First-principles data

| compound | space group | theory | magnetization M [μB/atom] |
|---|---|---|---|
| MgHfRh₂ | P4/mmm | DFT-r2SCAN | 0.00 |
| Y<sub>5</sub>Se<sub>2</sub>S<sub>5</sub> | C2/m | r²SCAN+rVV10 | 0.00 |
| Sc<sub>2</sub>TiRe<sub>3</sub> intermetallic | R-3m | DFT-r2SCAN | 0.00 |
| C<sub>6</sub>H<sub>6</sub>O<sub>8</sub>N<sub>4</sub>F<sub>4</sub> | P2<sub>1</sub>/c | r²SCAN+rVV10 | 0.00 |